r²SCAN gives Mn4Rh3Pt (R-3m) a log moment slope with log volume of 0.37 and a hydrostatic bulk modulus of 175 GPa.
r²SCAN gives Sc4CoRu2Sn (R-3m) a log moment slope with log volume of 1.97 and a hydrostatic bulk modulus of 118 GPa.
r²SCAN predicts that Ca2MgSbO6 (P21/c) has a log moment slope with log volume of 0.14 and a hydrostatic bulk modulus of 134 GPa.
r²SCAN predicts that Mo3FeB3 (Cmcm) has a log moment slope with log volume of 2.89 and a hydrostatic bulk modulus of 299 GPa.
r²SCAN gives ScNi6Al6 (Immm) a log moment slope with log volume of 5.80 and a hydrostatic bulk modulus of 156 GPa.
r²SCAN gives TaW2MnB4 (Pmm2) a log moment slope with log volume of 1.73 and a hydrostatic bulk modulus of 298 GPa.
r²SCAN predicts that V4CrAl (C2/m) has a log moment slope with log volume of 4.49 and a hydrostatic bulk modulus of 118 GPa.
r²SCAN gives Zr2TiSi2 (P4/mbm) a log moment slope with log volume of 2.40 and a hydrostatic bulk modulus of 140 GPa.
r²SCAN predicts that FeNi2 (I4_1/amd) has a log moment slope with log volume of 0.70 and a hydrostatic bulk modulus of 196 GPa.
r²SCAN predicts that V3NiP4 (Pm) has a log moment slope with log volume of 6.50 and a hydrostatic bulk modulus of 124 GPa.
r²SCAN predicts that V5Cr4Rh (P4/mmm) has a log moment slope with log volume of 5.69 and a hydrostatic bulk modulus of 141 GPa.
r²SCAN predicts that Sc2Fe3Si5 (P4/mnc) has a log moment slope with log volume of 18.3 and a hydrostatic bulk modulus of 156 GPa.
r²SCAN gives Sc2CrRh5B2 (P4/mbm) a log moment slope with log volume of 0.92 and a hydrostatic bulk modulus of 198 GPa.
r²SCAN gives (O2)Zn2F5 (Cmmm) a log moment slope with log volume of -0.47 and a hydrostatic bulk modulus of 86.2 GPa.
r²SCAN predicts that Ba6Rh2Pd (P-31m) has a log moment slope with log volume of -0.38 and a hydrostatic bulk modulus of 21.0 GPa.
r²SCAN gives LaV2Fe9 (R-3m) a log moment slope with log volume of 0.78 and a hydrostatic bulk modulus of 124 GPa.